First-principles data

At the r2SCAN+rVV10 level, trigonal In3As2Te (space group P-3m1) shows a formation energy of -0.28 eV per atom.
At the r²SCAN level, orthorhombic Be2Ge5N8 (space group Pmn21) shows a formation energy of -0.41 eV per atom.
At the r²SCAN level, monoclinic Ti5Hf2N9 (space group C2/m) shows a formation energy of -1.79 eV per atom.
At the r²SCAN level, tetragonal Ga4ZnMg2 (space group I4/mmm) shows a formation energy of -0.12 eV per atom.
According to HSE06, Na2NiSi11 (space group P42/mmc) (no spin) has a formation energy of 0.00 eV per atom.
At the r²SCAN level, rhombohedral Ag8SF6 (space group R-3) shows a formation energy of -0.97 eV per atom.
According to HSEsol, trigonal Ti2MgBi2PbO9 (space group P3c1) has a formation energy of -2.25 eV per atom.
At the r2SCAN+U level, Er2Mo2O7 (space group I41/a) shows a formation energy of -2.99 eV per atom.
At the r²SCAN level, tetragonal BeOsGe (space group I4mm) shows a formation energy of -0.19 eV per atom.
At the HSE06+D3 level, ZnGa2SiSb4 (space group P2221) shows a formation energy of -0.07 eV per atom.
At the HSEsol level, LaSb3Te7Se2 (space group C2221) shows a formation energy of -0.40 eV per atom.
At the r²SCAN level, rhombohedral CeSbNTe2 (space group R-3m) shows a formation energy of -0.89 eV per atom.